Calculated properties

| formula | space group | theory | energy of mixing from CaSnO3 and MgSnO3 in the R-3 structure [meV/atom] |
|---|---|---|---|
| Sn$_2$MgCaO$_6$ | R3, no. 146 | vdW-DF-C09 | 8.629 |